First-principles data

compound; space group; system; method; remark; result
B2 ScAg; Pm-3m; (110) surface, 7.2 Å film; LDA; doubtful: it includes the strain energy of another functional's geometry; specific surface energy 1.51 J/m^2
HfZr2TiN2; Amm2; -; MACE-MPA-0 (machine-learned potential); -; lowest optical phonon frequency at Γ (imaginary shown as negative) 31.04 cm^-1
niobium monosulfide; P3̄m1, No. 164; Bi_Nb defect, 1/18 substitution; r2SCAN; -; electronic density of states near the Fermi level (within about 0.4 eV) 0.583 states/eV per atom
Ba2Sc2O2Te3; C2/m; -; PBEsol; doubtful; hole eff. mass (directional harmonic avg.) 0.315 m_e
CaHOAt; C2/m, No. 12; Se_At defect, 1/8 substitution; HSE06; doubtful; "total spin magnetic moment of the cell 0.000 Bohr magnetons; highest spin moment of any atom 0.230 Bohr magnetons"
ordered Zn₀.₅Cd₀.₅S₀.₂₅Se₀.₅Te₀.₂₅; Amm2, No. 38; -; PBEsol; -; volume per atom 25.6 Å³ per atom
In2Ga2S3Se; -; sheet; TPSS; doubtful; CBM depth below vacuum 4.24 eV
Nb₂CSSe; -; V_Nb× defect (6-fold site) in a sheet, 35-atom cell, μi = μi(pure element); LDA; doubtful: it includes the strain energy of another functional's geometry; E_form 6.60 eV
ZnInF₆(112̄0) surface; R3̄, No. 148; 7.9 Å thick layer; HSE06; -; computed band-gap energy 0.00 eV
Ni2Se3S; -; neutral S vacancy in a sheet, 36-atom cell, from the pure elements; rMS-RPBEl; doubtful: it includes the strain energy of another functional's geometry; E_form 0.66 eV
ZrTeS₄; -; free-standing 2D crystal; HSEsol; -; "computed largest spacing between adjacent energy levels near the Fermi level 1.737 eV; computed E_LUMO − E_HOMO 1.737 eV"
La₄RhGa₃; Pmm2, No. 25; Zr_La defect (next to 7 Ga), 1/16 substitution; HSE06; -; energy of substitution 0.77 eV
PdTeSe; P21/m; neutral Se vacancy, 48-atom cell; PBEsol; -; "average outward relaxation of the first-neighbor shell around the defect 0.030 angstrom; max. displacement of host atoms 0.117 angstrom"
BaSr₄Ca(101) surface; P4/mmm, No. 123; 13.3 Å thick layer; rev-vdW-DF2; doubtful: it includes the strain energy of another functional's geometry; specific surface energy 0.45 J/m^2
SnO2; -; sheet; r2SCAN; -; valence band maximum below the vacuum level 8.73 eV
Mg₁₄NiSn; Amm2, No. 38; Snᵢ× defect, 32-atom cell, μi = μi(pure element); HSE06; doubtful: it includes the strain energy of another functional's geometry; E_form -0.06 eV